Calculated properties

We ran r2SCAN-D4/SMD//B3LYP-D4 on the Si(NHSiH3)(NH2)2-NHSiH3 + NH4⁺/HF2⁻ reaction in water (Si–N cleavage, silicon nitride cluster model) (3 further explicit waters, etchant at 1 mol/L, its parts already together, an alternative to the lowest path found, associative path) (remark: this method missed its lab check; ωB97M-V's Si-N barriers are far below those from measured etch rates) and found that its overall free-energy barrier ΔG‡ (25 °C, largest climb from the reactants or any earlier minimum) is 53.7 kJ/mol.
We ran optB88-vdW//rev-vdW-DF2 on the reaction TiCpCl3* → TiCl3* + (Cp)* on Si-terminated C54-TiSi2(111) precovered with 3.7 N(CH3)2 per nm² (1.36 nm² cell) (remark: the same calculation in rev-vdW-DF2 missed its lab check on clean surfaces' barriers; the surface itself rearranges; the layer rearranges into a higher form than its reference, and a lower one may exist; a lower path may have been missed; only an estimate, as no saddle converged) and found that its transition-state energy relative to the adsorbed reactant is 3.19 eV and its E_TS − E(gas-phase reactant) is 2.34 eV.
When cubic SrTiO3 (Pm-3m) containing 6.2×10²⁰ cm⁻³ substitutional Cl on O sites (1.23% site fraction) (periodic array of neutral dopants, at the undoped r2SCAN lattice, no spin-orbit coupling) is calculated with r2SCAN (remark: the same calculation in HSE06 missed its lab check; forms that distort the whole host were lower), the E_F − E_V is 2.458 eV, the optical effective mass of electrons m*_opt is 0.720 mₑ and the plasma energy E_p without background dielectric screening is 1.09 eV.
When a Ga atom (neighbours O at 1.83, 1.94 and 1.95 Å; H at 1.55 Å; nearest metal Ga at 3.09 Å; 1.55 Å from the defect) at interstitial H (charge -1; as H on metal; nearest metals Ga at 1.6 Å, Ga at 1.9 Å, Zn at 3.1 Å, In at 3.1 Å and Ga at 3.4 Å) in amorphous InGaZnO_x (In/Ga/Zn molar ratio 2/1/2) is calculated with HSE06 on r2SCAN geometries (remark: such values missed their lab check; a learned potential made the glass; usually not the lowest form at this charge; includes a lasting rearrangement of the glass), the ⁷¹Ga C_Q is 23.5 MHz and the asymmetry η_Q of the quadrupole coupling tensor is 0.88.
When those unreacted O-H bonds that were held in place (3 per cell) around the step O-H* + SiCl4 → O-SiCl3* + HCl on OH-covered monoclinic HfO2(-111) (2.3 terminal OH nm⁻², 2.3 bridging OH nm⁻²) (1.3 nm² cell) is calculated with finite-field PBEsol (remark: not checked against measurements; each bond is taken as a local mode), the summed IR stretch intensity (before the step, E ⊥ surface) is 62 km/mol.
We ran rev-vdW-DF2//r2SCAN+rVV10 on the reaction O(g) → O(surface) on diamond(100)-(2×1), with one H on each dimer atom, after adsorbing 2.0 O per nm² (1.01 nm² cell) (remark: r2SCAN+rVV10 missed its lab check on metals; a rebuilt layer, which a real surface needn't reach) and found that its mean ΔE_rxn from zero up to this coverage is -4.82 eV.
When an O atom (bonded to 1 In and 2 Zn; 3.73 Å from the defect) at an O vacancy holding one H (charge +1; as H on metal; the missing O was bonded to 5 Zn; nearest metals Zn at 1.9 Å, Zn at 2.0 Å, Zn at 2.1 Å, Zn at 2.4 Å and Zn at 2.5 Å) in amorphous In-Zn-O with In:Zn = 1:2 is calculated with r2SCAN (remark: such values missed their lab check; a learned potential made the glass), the ¹⁷O quadrupole coupling C_Q (eQV_zz/h) is 4.23 MHz and the asymmetry η_Q of the quadrupole coupling tensor is 0.75.
When a Ga atom (bonded to 5 O; to 4 O without the defect; 2.53 Å from the defect) at interstitial H (charge -1; as a hydroxyl; nearest metals Ga at 2.4 Å, In at 2.5 Å, Ga at 2.5 Å, Zn at 2.6 Å and Zn at 2.6 Å) in amorphous InGaZnO_x (In/Ga/Zn molar ratio 5/1/6) is calculated with r2SCAN (remark: such values missed their lab check; a learned potential made the glass; it may ionize in a larger cell; metals trap two of the electrons, and in HSE06 such forms are almost never as stable as charge +1; includes a lasting rearrangement of the glass), the ⁷¹Ga C_Q is -18.3 MHz and the asymmetry η_Q of the quadrupole coupling tensor is 0.63.